HfSiC2 (R3m), [11-20], [1-100] shear strain component = +1.12%
functional: r²SCAN
computed smallest direct gap: 1.577 eV

ordered BaHf0.5Zr0.25Ti0.25O3 (I4mm), -1.5% strain along [100], no Poisson relaxation
functional: GGA-PBEsol
computed smallest direct gap: 2.675 eV

HfSeS (P3m1)
functional: LDA (VWN)
computed smallest direct gap: 1.423 eV

HfZrCl8 (P2)
functional: HSE06@PBE
computed smallest direct gap: 5.263 eV

K3NbO8 (I-42m), +2.4% biaxial strain in the (100) plane
functional: PBE0@PBE
computed smallest direct gap: 6.016 eV

cubic CdS (F-43m), under 4 GPa
functional: GW (G₀W₀@PBE)
computed smallest direct gap: 2.298 eV
expt.: CdS (sphalerite, F-43m) at ambient pressure: band gap = 2.42 eV (298 K)

PbTiO3 (Amm2), -1% equibiaxial strain in (001)
functional: GW (G₀W₀@PBE)
computed smallest direct gap: 4.418 eV

Ag2LiCl2Br (P3m1)
functional: GW (G₀W₀@PBE)
computed smallest direct gap: 3.360 eV